Calculated properties

Compound & Space group & Case & Method & Remark & Result \\
\hline
thorium(IV) oxide & Fm$\bar{3}$m, #225 & -1.5% uniaxial strain along [111] & PET-MAD-S 1.6+D3(BJ) (machine-learned potential) & - & energy relative to the unstrained cell 1.544 meV/atom; uniaxial stress, positive in tension -2.255 GPa \\
TaSi$_4$C$_5$ & Cm, #8 & - & HSE06 & - & density of states within about 0.2 eV of the Fermi level 0.105 states/eV per atom \\
ZnHg3Se4 & Amm2 & - & HISS & - & calculated band gap 0.8 eV \\
orthorhombic Zr2CuB2 & No. 65 & - & PET-OMAD-S (machine-learned potential) & - & shear modulus (Hill average) 88.22 GPa; Young's modulus (Hill average) 221.8 GPa; Poisson's ratio (Hill average) 0.257; longitudinal speed of sound in a polycrystal 6.256 km/s; transverse speed of sound in a polycrystal 3.577 km/s; elastic Debye temperature 504.7 K \\
SrPtO$_3$ & Cmcm, #63 & - & N12 & doubtful & hole mass (harmonic mean over directions) 2.048 m_e \\
CsRbCa$_2$P$_2$ & P4mm, #99 & - & GGA-PBEsol & - & lowest optical phonon at the zone centre (negative if imaginary) 50.92 cm⁻¹; mean electronic relative permittivity 5.843; long-wavelength refractive index (mean over directions) 2.417 \\
BaIrGe & P4/nmm & -1.5% biaxial strain in the (001) plane & HSE06 & - & volume 29 Å³/atom \\
PbNbNO$_2$ & I4cm, #108 & - & GGA-PBEsol & - & bulk modulus 121 GPa \\
Na$_2$CuSbS$_4$ & I$\bar{4}$2m, #121 & - & PET-OMat-S (machine-learned potential) & - & formation energy -0.5 eV/atom \\
PtRh & Pmmn, #59 & - & GGA-PBEsol & - & volume 14 Å³/atom \\
Be$_4$CdTe$_5$ & I$\bar{4}$m2, #119 & - & r²SCAN+rVV10 & doubtful: it includes the strain energy of another functional's geometry & formation energy -0.4 eV/atom \\
GaAl$_5$As$_6$ & Pmm2, #25 & - & DD-PBE0 & - & calculated smallest direct gap 1.939 eV \\